First-principles data

crystal & system & theory & remark & 0 K bond dissociation energy [eV] \\
\hline
gas-phase dissociation In(hfac) → In + hfac & hfac: hexafluoroacetylacetonato & PBE0-D3(BJ)//ωB97X-D3(BJ) & not checked against measurements & 4.19 \\
gas-phase bond fission of TeHI yielding TeH + I & - & CCSD(T)//ωB97X-D3(BJ) & not checked against measurements & 1.51 \\
gas-phase bond fission of GaO(OH) yielding Ga(OH) + O & - & r2SCAN-D4//ωB97X-D3(BJ) & not checked against measurements & 3.38 \\
the gas-phase dissociation ZrF2(NMe2)2 → ZrF(NMe2)2 + F & - & ωB97M-V//ωB97X-D3(BJ) & not checked against measurements & 6.74 \\
the gas-phase dissociation SnH2(OH)2 → SnH2(OH) + OH & - & CCSD(T)//ωB97X-D3(BJ) & not checked against measurements & 4.03 \\
gas-phase dissociation RuCpH(CO)2 → RuCp(CO)2 + H & - & B2GP-PLYP-D3(BJ)//ωB97X-D3(BJ) & not checked against measurements & 3.19 \\
gas-phase dissociation Ga(CH2SiMe3)Cl2 → GaCl2 + CH2SiMe3 & - & r2SCAN-D4//ωB97X-D3(BJ) & not checked against measurements & 3.06 \\
the gas-phase dissociation MoHCl2 → MoCl2 + H & - & B2GP-PLYP-D3(BJ)//ωB97X-D3(BJ) & not checked against measurements & 2.42 \\
gas-phase bond fission of AlO2 yielding AlO + O & - & r2SCAN-D4//ωB97X-D3(BJ) & not checked against measurements & 4.03 \\
gas-phase dissociation TeMe(NCO) → TeMe + NCO & - & r2SCAN-D4//ωB97X-D3(BJ) & not checked against measurements & 2.46 \\
ZnCl2 + H2O dissociation channel of the isolated ZnCl2(OH2) molecule & - & r2SCAN-D4//ωB97X-D3(BJ) & not checked against measurements & 0.57 \\
gas-phase bond fission of ScOCl yielding ScO + Cl & - & PBE0-D3(BJ)//ωB97X-D3(BJ) & not checked against measurements & 4.71 \\
the gas-phase dissociation CHClBr → CClBr + H & - & ωB97M-V//ωB97X-D3(BJ) & not checked against measurements & 3.67 \\
gas-phase bond fission of HfCl2(NH3) yielding HfCl(NH3) + Cl & - & ωB97M-V//ωB97X-D3(BJ) & not checked against measurements; spin-contaminated & 4.96 \\
gas-phase bond fission of HfFCl3 yielding HfFCl2 + Cl & - & PBE0-D3(BJ)//ωB97X-D3(BJ) & not checked against measurements & 5.19 \\
gas-phase dissociation AsMe2(NCO) → AsMe2 + NCO & - & r2SCAN-D4//ωB97X-D3(BJ) & not checked against measurements & 3.37 \\